LiMgPdSn-type TiFeCoSn (110) surface, 6.3 Å film; MACE-MPA-0 (machine-learned potential); specific surface energy 1.77 J m⁻²
YSc8 (110) surface [I4/mmm, no. 139], 6.9 Å film; PET-OMat-S (machine-learned potential); specific surface energy 1.02 J m⁻²
Ag7Cu (100) surface [Cmmm, no. 65], 11.7 Å film; HSE06 (remark: doubtful: it includes the strain energy of another functional's geometry); specific surface energy 0.93 J m⁻²
Ti2Ni3Cu (11-20) surface [P-3m1, no. 164], 8.3 Å film; PET-OMat-S (machine-learned potential); specific surface energy 1.79 J m⁻²
Ir4Rh4Ni (110) surface [I4/mmm, no. 139], 11.3 Å film; LDA (remark: doubtful: it includes the strain energy of another functional's geometry); specific surface energy 3.35 J m⁻²
Sc4AgZn (101) surface [P4/mmm, no. 123], 9.4 Å film; WC (remark: doubtful: it includes the strain energy of another functional's geometry); specific surface energy 1.67 J m⁻²
Co5Pd2 (100) surface [C2/m, no. 12], 8.4 Å film; r2SCAN; specific surface energy 2.10 J m⁻²
TiMnPtAl (110) surface [F-43m, no. 216], 8.5 Å film; PBEsol; specific surface energy 2.28 J m⁻²
Pt2PdTe6 (10-10) surface [P-31m, no. 162], 12.1 Å film; r2SCAN; specific surface energy 0.78 J m⁻²
Fe2CoPd3 (101) surface [P4/mmm, no. 123], 10.3 Å film; PBEsol; specific surface energy 2.24 J m⁻²
Pb7S5Se2 (010) surface [P-1, no. 2], 8.5 Å film; PBEsol; specific surface energy 0.48 J m⁻²
MoIr5Al4 (101) surface [P4/mmm, no. 123], 8.6 Å film; r2SCAN; specific surface energy 2.93 J m⁻²